Computed values

Calculations on the reaction GeH2(g) + Cl* → GeH2Cl* (insertion in a surface bond) at a surface Ge atom on chlorine-covered germanium (111) surface (1.25 nm² cell) with r2SCAN+rVV10 (remark: other bonds change too) yield a Ge-Ge bond length of the newly formed bond in the product of 2.48 Å and a d_Ge-Cl (new bond, final state) of 2.14 Å. Calculations on the reaction Ge2H6(g) + Cl* → GeH3* + GeH3Cl(g) (exchange with a surface group; the two bonds swap partners) at a surface Ge atom next to Si on chlorine-passivated silicon (001) surface with 2×1 periodicity (2.36 nm² cell) with r2SCAN+rVV10 yield a Ge-Ge bond length of the newly formed bond in the product of 2.43 Å.